Relaxed structures from a DFT study of In on Al's site at the As core of the 30° Shockley partial in AlAs (F-43m)

They can include metastable forms and reference structures, such as a clean host or a free molecule. Learned potentials proposed many of the starting structures, and made any amorphous part.

The defect in the dipole's cell (Al287As288In, charge -2), relaxed in r2SCAN:
576
Lattice="21.4726 -19.6914 0.9582 20.3661 19.6914 -0.876 0 0 16.0645" pbc="T T T"
As 12.512 9.412 -0.386
Al 14.849 10.223 -0.26
Al 28.777 10.238 -0.306
As 17.217 6.132 -0.217
As 24.191 6.131 -0.179
Al 19.54 6.945 -0.18
Al 26.503 6.947 -0.231
As 19.517 9.404 -0.189
As 26.471 9.4 -0.23
Al 21.838 10.222 -0.18
As 14.875 12.688 -0.231
Al 17.209 13.503 -0.152
Al 24.158 13.503 -0.165
As 21.84 12.68 -0.14
As 17.266 15.963 -0.06
As 24.181 15.959 -0.082
Al 15.221 0.387 0.013
Al 19.596 16.799 -0.033
As 12.999 -0.514 0.098
Al 26.908 -2.864 0.216
Al 13.029 -2.95 0.277
As 31.694 -3.598 0.366
Al 10.758 -6.319 0.473
Al 31.673 -6.084 0.467
As 10.787 -3.916 0.491
As 8.408 -7.017 0.606
Al 6.123 -2.89 0.741
Al 34.049 -2.821 0.826
As 6.15 -0.427 0.967
Al 3.91 0.43 1.001
As 41.23 -0.429 1.075
Al 38.948 0.408 1.134
As 34.213 -0.378 1.228
As 4.231 2.881 1.219
Al 6.609 3.647 1.299
As 6.658 6.124 1.38
Al 34.546 3.746 1.482
As 34.588 6.194 1.524
Al 9 6.929 1.544
As 11.436 2.789 1.633
As 32.237 3.019 1.636
Al 11.347 10.26 1.599
As 13.705 6.125 1.692
Al 29.957 7.004 1.66
As 29.944 9.444 1.681
As 9.591 -0.651 1.834
Al 13.755 3.656 1.758
Al 27.725 3.681 1.826
As 20.713 6.132 1.835
As 27.665 6.139 1.771
Al 16.035 6.943 1.778
Al 23.029 6.948 1.829
As 16.022 9.407 1.759
As 22.999 9.404 1.823
Al 18.35 10.222 1.817
Al 25.315 10.222 1.786
As 25.31 12.675 1.824
As 30.083 -0.43 1.915
As 18.466 2.858 1.872
As 25.422 2.856 1.889
Al 20.779 3.675 1.89
As 18.364 12.683 1.857
Al 20.689 13.505 1.878
Al 23.05 16.801 1.947
As 16.361 -0.427 2.049
As 23.262 -0.424 2.035
Al 11.802 0.357 2.012
Al 18.64 0.404 2.026
Al 25.564 0.401 2.001
As 20.73 15.963 1.965
As 18.748 -16.82 2.212
Al 21.065 -15.988 2.176
As 21.142 -13.527 2.247
Al 21.143 -6.152 2.245
As 21.087 -3.695 2.174
Al 16.456 -2.884 2.188
Al 23.401 -2.879 2.176
Al 16.531 -12.695 2.31
Al 23.467 -12.707 2.257
As 16.536 -10.241 2.336
As 23.493 -10.246 2.279
Al 18.849 -9.425 2.285
Al 25.823 -9.436 2.325
As 18.829 -6.969 2.266
As 25.815 -6.973 2.29
Al 14.202 -6.192 2.34
As 14.177 -3.746 2.286
As 28.1 -3.69 2.264
Al 30.422 -2.832 2.302
Al 32.215 0.667 2.303
Al 28.142 -6.149 2.36
Al 9.598 -3.043 2.448
As 30.495 -10.279 2.459
Al 11.911 -9.486 2.458
As 11.913 -7.058 2.477
As 32.841 -6.949 2.507
Al 7.255 -6.194 2.632
Al 35.185 -6.163 2.726
As 7.264 -3.75 2.705
As 35.239 -3.701 2.817
Al 37.593 -2.891 2.917
Al 7.534 0.331 2.92
As 2.768 -0.426 2.978
Al 0.503 0.419 3.034
As 37.81 -0.436 3.129
Al 35.512 0.367 3.225
As 7.828 2.787 3.292
As 35.662 2.849 3.45
Al 10.2 3.568 3.592
As 10.183 6.066 3.57
Al 33.434 7.005 3.553
As 12.515 9.413 3.629
Al 31.146 3.826 3.677
As 31.105 6.259 3.668
Al 12.509 6.931 3.677
Al 28.784 10.249 3.705
As 14.96 2.853 3.804
As 28.89 2.86 3.824
As 17.219 6.133 3.8
As 24.194 6.134 3.836
Al 19.542 6.947 3.837
Al 26.505 6.96 3.783
As 19.521 9.406 3.827
As 26.476 9.413 3.784
Al 14.849 10.229 3.757
Al 21.842 10.226 3.836
As 14.872 12.696 3.788
Al 24.167 13.51 3.846
As 21.949 2.855 3.911
Al 17.279 3.673 3.862
Al 24.255 3.677 3.889
As 21.849 12.684 3.873
Al 17.207 13.507 3.869
As 24.204 15.966 3.921
As 26.696 -0.422 4.04
Al 15.157 0.396 4.018
Al 22.089 0.399 4.03
Al 28.998 0.382 3.96
As 17.261 15.967 3.967
Al 19.596 16.801 3.991
As 12.883 -0.446 4.081
As 19.791 -0.42 4.052
As 22.211 -16.811 4.175
Al 17.598 -16 4.236
Al 24.549 -15.985 4.188
As 17.61 -3.697 4.209
As 24.582 -3.699 4.205
Al 19.913 -2.876 4.172
Al 26.901 -2.869 4.24
As 17.672 -13.537 4.302
As 24.626 -13.522 4.265
Al 19.986 -12.711 4.265
Al 26.969 -12.727 4.334
As 20.007 -10.25 4.288
As 26.999 -10.254 4.343
Al 22.326 -9.431 4.285
As 22.313 -6.972 4.26
Al 17.663 -6.152 4.275
Al 24.636 -6.157 4.284
Al 12.986 -2.902 4.263
Al 15.377 -9.43 4.357
Al 29.333 -9.429 4.444
As 15.358 -6.98 4.35
As 29.346 -6.95 4.391
As 31.706 -3.591 4.378
As 13.067 -10.244 4.465
Al 10.739 -6.217 4.473
Al 31.676 -6.082 4.482
As 10.724 -3.787 4.471
As 8.414 -7 4.617
Al 6.151 -2.873 4.748
Al 34.084 -2.855 4.831
As 6.231 -0.413 4.884
Al 32.281 0.666 4.89
Al 3.97 0.421 4.961
As 41.211 -0.426 5.122
Al 38.918 0.406 5.18
As 4.25 2.876 5.221
As 34.415 -0.448 5.267
Al 6.631 3.633 5.294
As 6.666 6.115 5.38
Al 34.568 3.751 5.48
As 34.598 6.197 5.535
Al 9.008 6.919 5.547
Al 11.347 10.259 5.614
As 11.435 2.805 5.663
As 32.279 2.997 5.656
As 13.707 6.13 5.71
Al 29.954 7.028 5.692
As 29.941 9.47 5.707
As 9.459 -0.559 5.753
Al 13.748 3.661 5.781
Al 27.717 3.691 5.815
As 27.664 6.152 5.785
Al 16.036 6.946 5.794
Al 23.03 6.95 5.845
As 16.027 9.41 5.774
As 23.002 9.407 5.84
Al 18.355 10.225 5.832
Al 25.318 10.229 5.803
As 25.313 12.682 5.839
As 18.462 2.859 5.892
As 25.416 2.861 5.901
Al 20.777 3.673 5.91
As 20.713 6.132 5.852
As 18.375 12.685 5.87
Al 20.701 13.51 5.891
As 30.277 -0.365 5.96
Al 11.639 0.352 6.039
Al 18.601 0.403 6.037
Al 25.537 0.404 6.026
As 20.757 15.969 5.977
Al 23.084 16.808 5.956
As 16.299 -0.417 6.062
As 23.245 -0.427 6.052
As 18.742 -16.822 6.23
Al 21.062 -15.991 6.194
As 21.085 -3.698 6.191
Al 16.425 -2.873 6.203
Al 23.397 -2.88 6.193
As 21.142 -13.529 6.265
Al 16.538 -12.694 6.325
Al 23.467 -12.707 6.275
As 23.496 -10.244 6.295
Al 18.852 -9.425 6.301
Al 25.826 -9.429 6.337
As 18.831 -6.97 6.281
As 25.824 -6.964 6.305
Al 21.143 -6.154 6.261
As 14.129 -3.7 6.292
As 28.126 -3.668 6.277
Al 30.453 -2.796 6.315
As 16.542 -10.243 6.351
Al 14.179 -6.153 6.353
Al 28.153 -6.133 6.373
As 30.498 -10.286 6.47
Al 11.893 -9.42 6.479
As 11.873 -6.971 6.5
As 32.839 -6.949 6.524
Al 9.55 -2.858 6.452
Al 7.256 -6.178 6.642
As 7.269 -3.741 6.715
Al 35.182 -6.163 6.752
As 35.228 -3.7 6.858
Al 37.58 -2.884 6.943
Al 7.55 0.371 6.884
As 2.861 -0.42 6.983
Al 0.573 0.413 7.042
As 37.76 -0.425 7.183
Al 35.464 0.43 7.308
As 7.81 2.822 7.316
As 35.663 2.888 7.476
Al 10.183 3.589 7.601
As 10.181 6.082 7.588
Al 33.43 7.003 7.557
As 12.517 9.416 7.646
Al 31.122 3.762 7.667
As 31.114 6.212 7.67
Al 12.509 6.935 7.694
Al 28.782 10.274 7.725
As 14.951 2.856 7.825
As 28.855 2.884 7.829
As 17.217 6.134 7.817
Al 26.506 6.962 7.801
As 19.522 9.409 7.843
As 26.478 9.419 7.802
Al 14.853 10.226 7.772
As 14.881 12.69 7.802
Al 29.029 0.435 7.911
As 21.953 2.857 7.929
Al 17.273 3.672 7.882
Al 24.261 3.68 7.907
As 24.195 6.138 7.854
Al 19.541 6.949 7.854
Al 21.844 10.23 7.852
As 21.856 12.69 7.891
Al 17.215 13.506 7.88
Al 24.176 13.518 7.864
As 24.221 15.976 7.945
As 19.787 -0.422 8.049
As 26.73 -0.413 8.026
Al 15.095 0.4 8.049
Al 22.084 0.4 8.043
As 17.278 15.965 7.973
Al 19.613 16.8 8
As 12.796 -0.428 8.096
As 22.226 -16.814 8.185
Al 24.564 -15.992 8.192
As 17.6 -3.698 8.212
As 24.589 -3.694 8.218
Al 19.905 -2.877 8.182
Al 26.911 -2.863 8.248
Al 17.608 -15.993 8.258
As 17.676 -13.531 8.32
As 24.633 -13.528 8.277
Al 19.991 -12.709 8.282
Al 26.973 -12.725 8.334
As 20.011 -10.248 8.304
Al 22.331 -9.429 8.301
As 15.351 -6.98 8.345
As 22.318 -6.97 8.275
Al 17.657 -6.153 8.284
Al 24.64 -6.154 8.298
Al 12.943 -2.876 8.293
As 27 -10.253 8.352
Al 15.373 -9.429 8.363
As 29.344 -6.95 8.405
As 31.694 -3.599 8.398
As 13.059 -10.238 8.463
Al 29.333 -9.428 8.451
Al 10.7 -6.111 8.51
Al 31.674 -6.084 8.498
As 10.641 -3.652 8.52
As 8.405 -6.975 8.639
Al 6.179 -2.878 8.764
Al 34.048 -2.822 8.859
As 6.361 -0.419 8.904
Al 4.066 0.413 8.987
As 41.257 -0.429 9.116
Al 38.968 0.407 9.172
As 4.254 2.876 9.236
As 34.209 -0.379 9.262
Al 6.612 3.678 9.3
As 6.66 6.149 9.393
Al 34.546 3.746 9.51
As 34.59 6.194 9.545
Al 9.003 6.946 9.556
Al 11.35 10.266 9.63
As 11.405 2.799 9.674
As 32.238 3.02 9.666
As 13.701 6.122 9.728
Al 29.958 7.018 9.689
As 29.942 9.462 9.71
Al 13.731 3.649 9.799
As 27.667 6.147 9.801
Al 16.031 6.942 9.811
As 16.024 9.408 9.792
Al 18.353 10.225 9.849
Al 25.319 10.233 9.82
As 30.081 -0.431 9.947
As 18.463 2.859 9.907
As 25.424 2.859 9.92
Al 20.777 3.675 9.924
Al 27.726 3.686 9.857
As 20.714 6.134 9.868
Al 23.03 6.952 9.861
As 23.003 9.41 9.856
As 18.373 12.687 9.888
As 25.316 12.687 9.861
Al 20.7 13.511 9.908
As 16.328 -0.424 10.043
Al 18.617 0.402 10.035
Al 25.565 0.403 10.029
As 20.755 15.971 9.996
Al 23.084 16.81 9.975
As 23.263 -0.424 10.058
Al 11.595 0.35 10.103
As 18.759 -16.821 10.244
Al 21.077 -15.993 10.206
As 21.086 -3.696 10.199
Al 16.423 -2.879 10.209
Al 23.401 -2.879 10.205
As 21.148 -13.531 10.28
Al 16.532 -12.694 10.339
Al 23.473 -12.711 10.287
As 23.497 -10.249 10.311
Al 18.851 -9.425 10.313
As 18.83 -6.969 10.29
As 25.817 -6.974 10.321
Al 21.144 -6.152 10.274
As 14.132 -3.725 10.282
As 28.101 -3.691 10.296
Al 30.423 -2.833 10.334
Al 32.212 0.668 10.333
As 16.539 -10.241 10.36
Al 25.826 -9.437 10.352
Al 14.182 -6.169 10.355
Al 28.144 -6.15 10.39
As 30.497 -10.266 10.483
Al 11.89 -9.417 10.476
As 11.867 -6.967 10.489
As 32.843 -6.944 10.538
Al 9.568 -2.848 10.637
Al 7.26 -6.17 10.672
Al 35.188 -6.16 10.757
As 7.277 -3.729 10.754
As 35.242 -3.699 10.848
Al 37.598 -2.89 10.946
As 2.877 -0.415 10.985
Al 7.499 0.407 10.967
Al 0.579 0.412 11.053
As 9.664 -0.517 11.241
As 37.812 -0.436 11.156
Al 35.514 0.368 11.253
As 7.768 2.862 11.322
As 35.665 2.85 11.477
Al 10.142 3.62 11.59
As 10.169 6.106 11.593
Al 33.433 7.006 11.565
Al 31.145 3.827 11.706
As 31.105 6.259 11.694
Al 12.506 6.938 11.708
As 12.516 9.419 11.662
Al 28.784 10.248 11.739
As 14.956 2.844 11.839
As 17.217 6.134 11.833
Al 26.505 6.959 11.814
As 26.475 9.413 11.817
Al 14.85 10.232 11.788
As 14.874 12.699 11.819
As 21.95 2.855 11.941
As 28.89 2.859 11.853
Al 17.273 3.673 11.897
Al 24.256 3.676 11.92
As 24.195 6.134 11.867
Al 19.541 6.947 11.869
As 19.52 9.407 11.859
Al 21.842 10.227 11.868
As 21.849 12.686 11.908
Al 17.209 13.509 11.898
Al 24.168 13.512 11.883
As 12.975 -0.495 12.014
Al 28.995 0.382 11.991
As 17.266 15.97 11.996
As 24.206 15.971 11.968
Al 19.602 16.803 12.016
As 19.792 -0.421 12.057
As 26.694 -0.423 12.07
Al 15.21 0.39 12.062
Al 22.09 0.398 12.05
As 22.228 -16.815 12.205
Al 24.565 -15.994 12.211
As 17.606 -3.699 12.219
As 24.581 -3.701 12.235
Al 19.91 -2.876 12.193
Al 17.602 -16.001 12.265
As 17.674 -13.536 12.331
As 24.634 -13.529 12.294
Al 19.989 -12.712 12.294
As 20.008 -10.25 12.318
Al 22.328 -9.432 12.315
As 22.313 -6.972 12.29
Al 17.661 -6.154 12.295
Al 24.637 -6.159 12.315
Al 12.991 -2.923 12.308
Al 26.9 -2.871 12.271
Al 26.971 -12.717 12.357
As 27 -10.247 12.374
Al 15.377 -9.429 12.376
As 15.356 -6.98 12.355
As 29.347 -6.947 12.423
As 31.707 -3.59 12.41
As 13.066 -10.243 12.456
Al 29.335 -9.426 12.474
Al 10.734 -6.203 12.55
Al 31.678 -6.08 12.513
As 10.708 -3.769 12.595
As 8.412 -7.001 12.656
Al 6.158 -2.88 12.787
Al 34.084 -2.853 12.861
Al 32.278 0.668 12.922
As 6.283 -0.414 12.955
Al 4.008 0.417 13.031
As 41.229 -0.423 13.124
Al 38.93 0.407 13.197
As 34.412 -0.445 13.294
As 4.241 2.878 13.265
Al 6.599 3.682 13.327
As 6.656 6.149 13.42
Al 34.568 3.752 13.505
As 34.596 6.198 13.553
Al 9.003 6.933 13.583
Al 11.347 10.264 13.647
As 11.373 2.905 13.662
As 32.279 2.998 13.685
As 13.701 6.125 13.741
Al 29.952 7.015 13.722
As 29.942 9.453 13.735
Al 13.738 3.652 13.807
Al 27.716 3.685 13.846
As 27.661 6.144 13.815
Al 16.031 6.944 13.826
As 16.023 9.408 13.806
Al 25.31 10.213 13.837
As 18.469 2.857 13.921
As 25.415 2.857 13.932
Al 20.781 3.673 13.94
As 20.712 6.13 13.883
Al 23.028 6.945 13.876
As 22.995 9.399 13.872
Al 18.352 10.222 13.864
As 18.369 12.682 13.902
As 25.296 12.662 13.878
Al 20.694 13.507 13.924
As 30.274 -0.365 13.991
As 20.741 15.966 14.01
Al 23.062 16.806 13.992
As 16.371 -0.432 14.083
As 23.24 -0.428 14.08
In 11.545 0.303 14.056
Al 18.648 0.403 14.063
Al 25.533 0.4 14.056
Al 21.068 -15.992 14.222
As 21.082 -3.697 14.216
Al 16.453 -2.888 14.229
Al 23.395 -2.881 14.222
As 18.746 -16.821 14.26
As 21.144 -13.529 14.295
Al 23.471 -12.709 14.303
As 23.497 -10.245 14.327
Al 18.85 -9.425 14.329
As 18.827 -6.969 14.306
As 25.824 -6.966 14.339
Al 21.141 -6.153 14.29
As 14.168 -3.735 14.31
As 28.124 -3.669 14.31
Al 30.452 -2.796 14.347
Al 16.536 -12.693 14.352
As 16.539 -10.24 14.376
Al 25.827 -9.432 14.373
Al 14.202 -6.184 14.378
Al 28.153 -6.135 14.407
As 30.497 -10.275 14.506
Al 11.91 -9.484 14.492
As 11.914 -7.056 14.503
As 32.839 -6.946 14.556
Al 7.241 -6.221 14.684
Al 9.547 -3.055 14.674
Al 35.182 -6.161 14.783
As 7.225 -3.785 14.772
As 35.227 -3.699 14.888
Al 37.579 -2.882 14.97
As 2.823 -0.42 15.01
Al 0.544 0.416 15.063
Al 7.304 0.406 15.057
As 37.76 -0.422 15.2
Al 35.463 0.434 15.334
As 7.769 2.836 15.345
As 9.437 -0.687 15.365
As 35.66 2.893 15.506
Al 10.158 3.594 15.645
As 10.167 6.084 15.63
Al 33.436 6.979 15.588
Al 31.121 3.756 15.699
As 31.114 6.203 15.702
Al 12.504 6.93 15.726
As 14.957 2.84 15.847
Al 29.026 0.432 15.943
As 28.853 2.88 15.861
Al 17.275 3.671 15.907
Al 24.261 3.675 15.939
As 21.954 2.854 15.96
As 19.799 -0.423 16.093
As 26.726 -0.414 16.059
Al 22.092 0.398 16.081
As 22.216 -16.813 16.222
Al 24.553 -15.987 16.233
As 17.616 -3.703 16.248
As 24.586 -3.695 16.25
Al 19.916 -2.878 16.216
Al 17.606 -15.99 16.287
As 24.628 -13.524 16.312
Al 19.988 -12.707 16.311
As 20.007 -10.246 16.335
Al 22.328 -9.428 16.331
As 22.314 -6.968 16.306
Al 17.665 -6.158 16.318
Al 24.638 -6.154 16.331
As 17.672 -13.528 16.35
Al 26.969 -12.725 16.385
As 26.999 -10.253 16.394
Al 15.377 -9.44 16.397
As 15.362 -6.99 16.384
As 29.344 -6.951 16.44
As 13.07 -10.27 16.491
Al 29.332 -9.43 16.492
